DFT results

[r²SCAN on r²SCAN+rVV10 geometries] clean (0001) surface of ruthenium, surface Ru atom (bonded to H and 9 Ru; level with the adsorbate-free surface's top heavy atom; one of 2 alike) beside reacted SiH(NMe2)3 (split into C6H18N3Si (on Ru) and H (on Ru)), θ = 0.99 nm⁻² (remark: other products may be lower): Bader charge of Ru (ground state) = 0.03 e, Bader charge of Ru (with the core hole, counting its charge) = -0.25 e